Simulation summary

otherwise H-covered Si(001)-2×1, reaction NH3(g) → NH2* + H* (dissociative adsorption) at the two atoms of one dimer (bare Si and bare Si), 2.36 nm² cell by transition-state theory on RPBE//r2SCAN+rVV10 (remark: r2SCAN+rVV10 missed its lab check on barriers) → log10 of the rate constant of crossing the barrier in s⁻¹ (from the adsorbed state, 1000 °C) 10.4
α-cristobalite SiO2(101) with 4.9 single silanols per nm², reaction O-MoCl2(OH)2* + H2O → O-MoCl(OH)3* + HCl (co-reactant's ligand exchange; following O-H* + MoCl5 → O-MoCl4* + HCl and then O-MoCl4* + H2O → O-MoCl3(OH)* + HCl and then O-MoCl3(OH)* + H2O → O-MoCl2(OH)2* + HCl; the grafted Mo is bonded to one O of the surface), 1.63 nm² cell by transition-state theory on HSE06-D3(BJ)//r2SCAN+rVV10 (remark: r2SCAN+rVV10 missed its lab check on barriers; a lower path may exist; other bonds change too; the products lie above the transition state) → log10 of the rate constant of crossing the barrier in s⁻¹ (from the adsorbed state, 300 °C) 7.2, log10 of the rate constant of crossing the barrier in s⁻¹ (from the adsorbed state, 400 °C) 8.0